Q: What does DFT (r2SCAN) give for Zn$_{2}$AsPO$_{7}$ in Cm?
A: The distance to the next valence band is 0.45 eV.

Task: estimate the r²SCAN+rVV10 result for Rb$_{2}$LaScSe$_{4}$ in P2/m.
Answer: electron density of states mass 1.2 m_e, effective density of conduction states at 300 K 3.5e+19 per cm³, distance to the next conduction band 0.10 eV, hole mass 0.79 m_e, hole density of states mass 1.1 m_e and effective density of valence states at 300 K 2.7e+19 per cm³

Q: What does r²SCAN+rVV10 give for CsLiAc$_{2}$S$_{4}$ in Cmcm?
A: The formation energy is -2.17 eV per atom.

Task: estimate the DFT (r2SCAN) result for Ti2MnCo3 in P63/mmc.
Answer: site moments (Ti) -0.84 μB, site moments (Mn) 2.69 μB and site moments (Co) 1.37 μB

Q: What does r²SCAN+rVV10 give for Tl2CdSnS4 in I-42m?
A: The mean Bader charge (Tl) is 0.63 e, the mean Bader charge (Cd) is 0.92 e, the mean Bader charge (Sn) is 1.57 e and the mean Bader charge (S) is -0.94 e.

Q: What does r²SCAN+U give for Na$_{2}$NpSnO$_{6}$ in P2$_{1}$/c?
A: The energy above hull is 33 meV/atom and the density is 6.51 g/cm³.

Task: estimate the DFT (r2SCAN) result for HfAu$_{4}$ in I4/m.
Answer: colour CIELAB (L*) 80, colour CIELAB (a*) 2, colour CIELAB (b*) 5 and colour CIELAB (C*) 5

Task: estimate the DFT (r2SCAN) result for SrGa$_{2}$As$_{2}$O$_{7}$ in R32.
Answer: shear modulus 21.8 GPa, Young's modulus 59.2 GPa, Poisson ratio 0.36, density 4.18 g/cm³, hydrostatic bulk modulus 66.1 GPa and universal anisotropy index 2.0

Q: What does DFT (r2SCAN) give for Hf2ON2 in P1?
A: The hole mass (at 9° from [011]) is 1.4 m_e, the hole mass (at 14° from [01−1]) is 3.0 m_e and the hole mass (at 13° from the normal to the bc plane) is 5.5 m_e.

Task: estimate the DFT (r2SCAN) result for LiSr$_{3}$Cd in Cmcm.
Answer: mean Bader basin volume (Li) 5.2 Å³, mean Bader basin volume (Sr) 32.4 Å³ and mean Bader basin volume (Cd) 83.0 Å³

Task: estimate the DFT (r2SCAN) result for Na$_{2}$CaLaF$_{8}$ in Pmmm.
Answer: mean Bader charge (Na) 0.91 e, mean Bader charge (Ca) 1.70 e, mean Bader charge (La) 2.36 e and mean Bader charge (F) -0.74 e

Task: estimate the hybrid DFT (HSE06) result for Na$_{2}$BiCrF$_{8}$ in Cmmm.
Answer: sizes of the largest moments within atomic spheres (Cr) 2.41 μB

Q: What does r²SCAN shifted to the HSE06 gap give for LaRuSbO$_{6}$ in P312?
A: The refractive index at 589 nm (across c) is 2.37 and the refractive index at 589 nm (along c) is 2.08.

Task: estimate the DFT (r2SCAN) result for Mg$_{3}$Cu$_{2}$ in P$\bar{3}$m1.
Answer: absorption of a small sphere in water (400 to 700 nm) 20 μm²/μm³ and absorption of a small sphere in water (700 to 1350 nm) 3.6 μm²/μm³

Task: estimate the DFT (r2SCAN) result for Zr$_{2}$NiIr$_{2}$CuAl$_{2}$ in P$\bar{4}$m2.
Answer: states at the Fermi level 0.33 per eV per atom

Task: estimate the DFT (r2SCAN) result for La$_{2}$Pt$_{4}$In$_{3}$Ge in P$\bar{4}$m2.
Answer: states at the Fermi level per eV per atom of its element (La 5d) 0.82, states at the Fermi level per eV per atom of its element (La 4f) 0.10, states at the Fermi level per eV per atom of its element (Pt 5d) 0.26, states at the Fermi level per eV per atom of its element (In 5s) 0.073, states at the Fermi level per eV per atom of its element (In 5p) 0.55 and states at the Fermi level per eV per atom of its element (Ge 4s) 0.028

Q: What does DFT (r2SCAN) give for Th2In in I4/mcm?
A: The plasma frequency is 3.45 eV, the rms Fermi velocity is 4.24 ×10⁵ m/s, the resistivity times mean free path is 18.7 ×10⁻¹⁶ Ω m², the lowest plasma frequency is 3.09 eV, the highest plasma frequency is 4.09 eV and the resistivity times mean free path along best axis is 13.9 ×10⁻¹⁶ Ω m².

Task: estimate the DFT (r2SCAN) result for Zr3CuZn2 in P4/mmm.
Answer: volume 18.0 Å³ per atom

Task: estimate the r²SCAN+rVV10 result for Tl$_{3}$Y$_{2}$PuTe$_{6}$ in C2/m.
Answer: mean Bader basin volume (Tl) 32.1 Å³, mean Bader basin volume (Y) 16.7 Å³, mean Bader basin volume (Pu) 23.4 Å³ and mean Bader basin volume (Te) 43.7 Å³

Task: estimate the DFT (r2SCAN) result for WMo$_{3}$B$_{4}$ in Amm2.
Answer: mean Bader charge (W) 0.80 e, mean Bader charge (Mo) 0.75 e and mean Bader charge (B) -0.76 e

Q: What does DFT (r2SCAN) give for Er2OS2 in P21/c?
A: The mean Bader charge (Er) is 2.06 e, the mean Bader charge (O) is -1.42 e and the mean Bader charge (S) is -1.35 e.

Q: What does DFT (r2SCAN) give for ZrPd$_{4}$Au$_{7}$ in P$\bar{1}$?
A: The volume is 16.9 Å³ per atom.

Task: estimate the DFT (r2SCAN) result for ZrTi2Rh in Immm.
Answer: colour CIELAB (L*) 81, colour CIELAB (a*) 0.00, colour CIELAB (b*) 7 and colour CIELAB (C*) 7

Task: estimate the r²SCAN+U result for MnGe(SO$_{4}$)$_{3}$ in R3c.
Answer: electron mass (in the ab plane) 0.56 m_e and electron mass (along c) 0.36 m_e